First-principles data

compound & space group & system & theory & near-Fermi-level density of states (DOS, window half-width ≈ 0.2 eV) [states/eV per atom] & electron spin polarization in an energy window around EF [%] & largest local magnetic moment (spin contribution) [Bohr magnetons] \\
\hline
MnFeCo4Ni2 & P3m1 & +1% biaxial strain in the (0001) plane & r²SCAN & 0.630 & -51.87 & 3.123 \\
ScLuTi2O6 & P-3m1 & - & r²SCAN & 0.456 & 57.43 & 0.261 \\